Compound  Case  Method  Remark  Soft-mode frequency along a [cm-1]  Soft-mode frequency along b [cm-1]  Soft-mode frequency along c [cm-1]  Soft-mode share of the ionic permittivity along a  Soft-mode share of the ionic permittivity along b  Soft-mode share of the ionic permittivity along c
anatase TiO₂ co-doped with 2 V on Ti and 2 N on O sites per 8 formula units  lowest arrangement found, stress-free, space group P21, the ideal anatase cell's axes a ≤ b  LDA  the same calculation in r2SCAN+rVV10 missed its lab check; the cell is polar, so this may be a frozen ferroelectric's response  264  264  292  0.13  0.13  0.44
anatase TiO₂:Sc,Mo (2 Sc and 1 Mo at Ti sites, 16-formula-unit cell)  lowest arrangement found, stress-free, space group P-4m2, the ideal anatase cell's axes a ≤ b  r²SCAN+rVV10  this method missed its lab check; the soft mode is very sensitive to the pseudopotentials  45  45  330  0.40  0.40  0.56
rutile TiO₂ with 1 Ti replaced by Sr and 2 interstitial hydrogen in a supercell of 16 formula units  lowest arrangement found, stress-free, space group P1, the ideal rutile cell's axes a ≤ b  r²SCAN+rVV10  this method missed its lab check; the rutile cell can't hold a distortion that may lower it; undoped rutile TiO2 comes out much too soft  73  112  79  0.16  0.08  0.18
rutile-phase TiO₂ with 7 substitutional Sn on the Ti sublattice per 8-formula-unit supercell  one quasi-random cell, stress-free, space group Immm, the ideal rutile cell's axes a ≤ b  LDA  the same calculation in r2SCAN+rVV10 missed its lab check; undoped rutile TiO2 comes out much too soft  205  205  407  0.11  0.11  0.83
perovskite-type SrTiO₃ with 2 Ta on the Ti sublattice and 1 vacancy on the Sr sublattice per 4 formula units  lowest arrangement found, stress-free, space group C2, pseudocubic axes a ≤ b ≤ c  PBEsol  the same calculation in r2SCAN+rVV10 missed its lab check; the cell is polar, so this may be a frozen ferroelectric's response; omits the quantum motion that keeps real SrTiO3 non-polar  29  43  63  0.50  0.35  0.10
perovskite SrTiO3 with 2 N for O and 1 O vacancy in 4 formula units  lowest arrangement found, stress-free, space group P1, pseudocubic axes a ≤ b ≤ c  LDA  the same calculation in r2SCAN+rVV10 missed its lab check; the cell is polar, so this may be a frozen ferroelectric's response; omits the quantum motion that keeps real SrTiO3 non-polar  169  179  70  0.11  0.18  0.12
rutile TiO₂ with 1 Ti replaced by Gd and 1 interstitial hydrogen in a supercell of 8 formula units  lowest arrangement found, stress-free, space group P1, the ideal rutile cell's axes a ≤ b  PBEsol  the same calculation in r2SCAN+rVV10 missed its lab check; the cell is polar, so this may be a frozen ferroelectric's response; undoped rutile TiO2 comes out much too soft  185  185  108  0.23  0.22  0.33
TiO₂:Mg (rutile, 1 Mg_Ti + 1 V_O in 8 f.u.)  lowest arrangement found, (101) film clamped to the lattice of RuO2, space group P1, the ideal rutile cell's axes  LDA  the same calculation in r2SCAN+rVV10 missed its lab check; for one orientation of the dopants; r2SCAN+rVV10 missed a lab check of how strain shifts anatase's soft mode; undoped rutile TiO2 comes out much too soft  91  91  131  0.13  0.10  0.50
rutile TiO2 with 1 Al for Ti and 1 Sb for Ti in 16 formula units  lowest arrangement found, stress-free, space group Fmm2, the ideal rutile cell's axes a ≤ b  LDA  the same calculation in r2SCAN+rVV10 missed its lab check; the cell is polar, so this may be a frozen ferroelectric's response; undoped rutile TiO2 comes out much too soft  71  71  86  0.17  0.17  0.19
RP Ba₂ZrO₄  (001) film at 0% biaxial strain, space group P42/ncm, the ideal Ruddlesden-Popper cell's axes a ≤ b  PBEsol  the same calculation in r2SCAN+rVV10 missed its lab check; functionals give different space groups; r2SCAN+rVV10 missed a lab check of how strain shifts anatase's soft mode  95  95  153  0.55  0.55  0.48
anatase TiO₂:Sc,W (2 Sc and 1 W at Ti sites, 8-formula-unit cell)  lowest arrangement found, stress-free, space group Cm, the ideal anatase cell's axes a ≤ b  LDA  the same calculation in r2SCAN+rVV10 missed its lab check; functionals disagree on whether it's polar; the cell is polar, so this may be a frozen ferroelectric's response  48  55  315  0.32  0.21  0.11
anatase cell of 12 TiO₂ units in which lead replaces 1 of the titanium atoms and 1 oxygen atom is missing  lowest arrangement found, stress-free, space group P1, the ideal anatase cell's axes a ≤ b  r²SCAN+rVV10  this method missed its lab check; the anatase cell is partly reconstructed  259  264  346  0.11  0.32  0.10